Calculated properties

Q: What does PET-OMat-S (machine-learned potential) give for ScHfP<sub>2</sub>(110) (I4<sub>1</sub>/amd, tetragonal) (7.4 Å slab)?
A: The surface energy γ is 1.54 J m-2.

Task: estimate the rVV10 result for a Bi<sub>Te</sub> center (site 3 of 4) in Nb<sub>2</sub>MoSe<sub>2</sub>Te<sub>4</sub> (P3m1, trigonal) (on 1 of 16 sublattice sites) (remark: doubtful: the cells may differ in a second way, such as a distortion that only some of them made, so their differences needn't come from the stated change).
Answer: mean density of states in a window of roughly ±0.4 eV centred on E<sub>F</sub> 0.645 states/eV per atom

Task: estimate the PBEsol result for a Ru<sub>Ta</sub> center in strontium metatantalate (Pnma, orthorhombic) (on 1 of 8 sublattice sites).
Answer: net spin magnetic moment per cell 3 μ_B and maximum spin magnetic moment on a single atom 1.562 μ_B

Q: What does r²SCAN+SOC give for a S<sub>P</sub> center (3-fold site) in RhNiP (P31m, trigonal) (on 1 of 9 sublattice sites) (remark: doubtful: it includes the strain energy of another functional's geometry)?
A: The substitutional energy is 1.02 eV.

Q: What does r2SCAN give for Ti5Ru6Al (Immm)?
A: The formation energy is -0.87 eV per atom.

Task: estimate the r2SCAN result for a neutral Zn-on-Cu antisite (4-fold site) in Cu5ZnO8 (F-43m) (28-atom cell).
Answer: mean density of states in a window of roughly ±0.4 eV centred on E<sub>F</sub> 0.272 states/eV per atom, degree of spin polarisation around E<sub>F</sub> 57.35 %, net spin magnetic moment per cell 15 μ_B and maximum spin magnetic moment on a single atom 1.009 μ_B

Q: What does r2SCAN give for a neutral N vacancy (site 2 of 6) in W5MoN6 (P3m1) (48-atom cell)?
A: The mean density of states in a window of roughly ±0.4 eV centred on E<sub>F</sub> is 0.645 states/eV per atom.

Task: estimate the LDA result for a Pt<sub>Ag</sub> center (6-fold site) in YAg<sub>5</sub> (F-43m, cubic) (on 1 of 20 sublattice sites) (remark: doubtful: it includes the strain energy of another functional's geometry).
Answer: substitutional energy -0.92 eV